DFT results

Formula & Symmetry & Case & Method & Remark & Result \\
\hline
amorphous ternary oxide containing indium and zinc in a mole ratio of 2 to 1 & - & O atom (bonded to 4 In; 2.93 Å from the defect) at an O vacancy (charge 0; the missing O was bonded to 3 In and 1 Zn; nearest metals In at 1.7 Å, In at 2.2 Å, Zn at 2.3 Å, In at 2.7 Å and Zn at 3.4 Å) & LAK on r²SCAN geometries & such values missed their lab check; a learned potential made the glass; it may ionize in a larger cell & electric quadrupole coupling constant C_Q of the O-17 nucleus 2.98 MHz \\
adsorbed CH$_{3}$C(CH)N → adsorbed CH$_{2}$C(CH)N + adsorbed H on θ-CuAl$_{2}$(101) with Al/Cu termination & - & - & rev-vdW-DF2 & the surface itself rearranges & breaking C-H bond distance at the TS 1.71 Å; imaginary frequency of the transition state (magnitude, rigid slab) 941 cm-1; net Bader charge of the adsorbate at the transition state -2.69 e; ΔE$_{ZPE}$‡ for the forward reaction -0.17 eV \\
amorphous InGaZnO$_{4}$ generated with a cooling rate of 3 K/ps & - & O atom (bonded to 1 In, 1 Ga and 2 Zn; 3.83 Å from the defect) at an O vacancy with one H 2.1 Å away (charge -1; as H on metal; the missing O was bonded to 2 In, 1 Ga and 1 Zn; the metals nearest to the vacant site are In at 1.3 Å, In at 2.1 Å, Ga at 2.3 Å, Zn at 2.7 Å and Ga at 3.4 Å) & LAK on r²SCAN geometries & such values missed their lab check; a learned potential made the glass; metals trap two of the electrons, and in HSE06 such forms are almost never as stable as charge +1 & electric quadrupole coupling constant C_Q of the O-17 nucleus -2.42 MHz \\
bare Mo(110) & - & band of the C-H stretch of CH3 bonded to N (the lower in wavenumber of 2 such; 2 modes per cell) at the reacting site before the step NMe2* + H* → HNMe2 (earlier: HNMe2 dissociates at a bond to H), 1.1 nm² cell & r²SCAN+rVV10 & such values missed their lab check in r2SCAN+rVV10 & minimum harmonic wavenumber among the band's modes 2865 cm-1; upper end of the band's harmonic frequency range 2874 cm-1 \\
Mg1 Se4 Zn3 & P-43m & Sr$_{\mathrm{Mg}}$ defect, ordered alloy & hybrid DFT (HSE06) & a charge may not be stable; a further charge may be stable & highest thermodynamically stable charge state 2 e; q$_{min}$ (lowest stable charge state) 0.00 e \\
monoclinic HfO$_{2}$ & P2$_{1}$/c & Ta$_{\mathrm{Hf}}$–N$_{\mathrm{O}}$, O site type: 4 × Hf at mean 2.20 Å, spin polarization 0 μB at q = 0 and 1 μB at q = -1 & DD-r²SCAN & the host also self-traps holes; such values missed their lab check & emission bandwidth at 0 K for hole capture by a center of charge -1 0.54 eV \\
SiO$_{2}$(101) surface in the α-cristobalite phase with a silanol number of 4.9 OH/nm² (single silanols) & - & etch step (*O)3SiF + H2O(g) → (*O)2SiF(OH) + *OH (H2O breaking the Si-O back bond; biaxially strained by +2%), simulation cell of 1.70 nm² & r²SCAN+rVV10 & charges from the smooth valence density & net atomic charge of the reacting Si in the TS from Bader analysis 3.26 e; net atomic charge of the reacting H in the TS from Bader analysis 0.67 e \\
N1 Ta2 & P-31m & Na$_{\mathrm{Ta}}$ defect & optB86b-vdW on r²SCAN geometries & not checked against measurements & defect formation energy of dissolved Na, chemical potentials fixed by bulk Na and bulk Ta 2.41 eV \\
amorphous In-Ga-Zn oxide (In:Ga:Zn = 1:2:1) & - & Ga atom (bonded to 4 O at 1.81 to 1.94 Å), defect-free, quenched sample 6 & HSE06 on r²SCAN geometries & such values missed their lab check; a learned potential made the glass & ⁷¹Ga quadrupole coupling constant (C_Q) 18.9 MHz \\
Mg1 O1 & - & Fe$_{\mathrm{Mg}}$ defect, spin state with total moment 4 μB for defect charge 0 and 3 μB for defect charge -1 & DFT (r2SCAN) & this method missed its lab check & (-1/0) acceptor level above the valence band 5.07 eV; (-1/0) acceptor level below the conduction band 0.62 eV \\
first transition state in the aqueous cleavage of the Hf-O bond of Hf(OH)3-OAl(OH)2(H2O) (a cluster model of doped or mixed HfO2) by HF with H3O⁺ & - & 3 further explicit waters, etchant at 1 mol/L, its parts already together, a path on which the metal first binds the new group; at this point: Hf-F forms & ωB97M-V/SMD//B3LYP-D4 & - & Hf-O Wiberg bond order (bond to the leaving group) 0.45 \\
Au on Ti's site in amorphous TiB2 & - & mean over sites & RPBE on r²SCAN geometries & not checked against measurements; a learned potential made the glass & substitution energy relative to bulk Au and bulk Ti 3.05 eV \\